First-principles data

compound	case	method	isotropic part of the ¹⁷O hyperfine tensor [MHz]	¹⁷O dipolar hyperfine coupling T (A∥ = a_iso + 2T) [MHz]	¹⁷O quadrupole coupling constant [MHz]	N↑ − N↓ in the atom's Voronoi cell [electrons]
alpha-quartz SiO2	C-B pair (C_{Si}–B_{Si}), charge 0, spin 1/2, about C1 symmetry, nucleus: O with 1 Si at 1.66 Å, with the most spin	PBEsol on HSE06 geometries	-20.3	-121	-14.0	0.840